Calculated properties

Al on Si's site in SiSeS (P21/c) (in the growth that favours it most) was studied in r2SCAN+rVV10 with HSE06 band edges, where its defect formation energy at mid-gap equals 0.18 eV.
Within r2SCAN with HSE06 band edges, an O atom occupying a S lattice site (O_S) in tetragonal Cu2S (No. 96) (in the growth that favours it most) is found to have a defect formation energy at mid-gap of 1.13 eV.
A H interstitial (H_i) in tetragonal LaAgOS (No. 129) (in the growth that favours it most) was studied in r2SCAN with HSE06 band edges (remark: The perfect crystal gains by a distortion that a defect or a carrier set off in another calculation, so it is probably unstable at 0 K, and these numbers are for the undistorted form), where its defect formation energy at mid-gap equals 1.18 eV.
Within r2SCAN+rVV10 with HSE06 band edges, a F atom occupying a Te lattice site (F_Te) in orthorhombic K2Te3 (No. 62) (site 4c at 0.24 0.25 0.79, in the growth that favours it most) is found to have a defect formation energy at mid-gap of 1.40 eV.
A Li interstitial (Li_i) in α-ZnP2O6 (in the growth that favours it most) was studied in r2SCAN with HSE06 band edges (remark: further charges may be stable), where its defect formation energy at mid-gap equals 0.28 eV.
F on S's site in RbPt2S3 (R-3m) (in the growth that favours it most) was studied in r2SCAN with HSE06 band edges, where its defect formation energy at mid-gap equals 2.35 eV.
A Bi interstitial (Bi_i) in orthorhombic BiB3O6 (No. 29) (in the growth that favours it most) was studied in r2SCAN with HSE06 band edges, where its defect formation energy at mid-gap equals 7.32 eV.
A Sb atom occupying a Ge lattice site (Sb_Ge) in chalcopyrite BeGeP2 (in the growth that favours it most) was studied in r2SCAN with HSE06 band edges (remark: further charges may be stable), where its defect formation energy at mid-gap equals 1.24 eV.
An Al atom occupying a Be lattice site (Al_Be) in tetragonal CdBeS2 (No. 122) (in the growth that favours it most) was studied in r2SCAN with HSE06 band edges, where its defect formation energy at mid-gap equals -0.31 eV.
A Zn interstitial (Zn_i) in monoclinic Zn4V2O9 (No. 4) (in the growth that favours it most) was studied in r2SCAN with HSE06 band edges, where its defect formation energy at mid-gap equals 0.74 eV.
Within r2SCAN+rVV10 with HSE06 band edges, an Al atom occupying a Mg lattice site (Al_Mg) in orthorhombic BaCaMgAsP (No. 36) (in the growth that favours it most) (remark: further charges may be stable) is found to have a defect formation energy at mid-gap of -0.17 eV.
Within r2SCAN with HSE06 band edges, a vacancy on the Ti sublattice (V_Ti) in orthorhombic Pb5Zr2Ti3O15 (No. 25) (site 2h at 0.5 0.31 0.45, in the growth that favours it most) is found to have a defect formation energy at mid-gap of 0.11 eV.